Calculated properties

When a ThCr2Si2-type BaPd$_{2}$As$_{2}$(102) slab is calculated with r²SCAN, the surface energy per unit area is 0.6 J/m². When an orthorhombic Ho$_{2}$Ni$_{3}$Si$_{5}$(121) slab (Ibam) (spin-restricted) is calculated with r²SCAN, the surface energy per unit area is 1.6 J/m². We ran r2SCAN+U on the (013) surface of Lu2MoO6 (P2/c) and found that its surface energy per unit area is 0.9 J/m². When a rhombohedral ScTi$_{4}$B$_{6}$C$_{2}$(0001) slab (R-3m) is calculated with r²SCAN, the surface energy per unit area is 3.6 J/m². We ran r²SCAN on a monoclinic SrPt$_{2}$Ge$_{2}$(30-2) slab (P2$_{1}$/c) and found that its surface energy per unit area is 0.9 J/m². We ran r²SCAN on a rhombohedral Zr$_{3}$ON(11-23) slab (R-3) and found that its surface energy per unit area is 1.8 J/m². When the (111) surface of TlS (Fm-3m) is calculated with PBEsol, the surface energy per unit area is 0.2 J/m². When a rhombohedral CsPrS$_{2}$(10-17) slab (R-3m) is calculated with r2SCAN+rVV10, the surface energy per unit area is 0.5 J/m². When a hexagonal Ca$_{3}$Mg$_{6}$Si$_{5}$(10-12) slab (P6$_{3}$/m) is calculated with r²SCAN, the surface energy per unit area is 1.0 J/m². We ran r²SCAN on the (001) surface of Ca3WN3 (Cmcm) and found that its surface energy per unit area is 0.7 J/m². When a tetragonal Ti$_{7}$MnFe$_{16}$Si$_{8}$(101) slab (I4mm) is calculated with r²SCAN, the surface energy per unit area is 2.6 J/m². We ran r²SCAN on a cubic USi$_{3}$(211) slab (Pm-3m) and found that its surface energy per unit area is 1.5 J/m². When a trigonal MgSi$_{10}$C$_{10}$(11-20) slab (P3m1) is calculated with r²SCAN, the surface energy per unit area is 3.0 J/m². We ran r2SCAN+U on a monoclinic Lu$_{7}$BiMo$_{4}$O$_{24}$(21-1) slab (P2) and found that its surface energy per unit area is 0.9 J/m². We ran r²SCAN on a hexagonal BaCo$_{2}$Al$_{9}$(11-20) slab (P6/mmm) (spin-restricted) and found that its surface energy per unit area is 1.5 J/m². When the (210) surface of NaBiSe2 (P41212) is calculated with r2SCAN+rVV10, the surface energy per unit area is 0.4 J/m².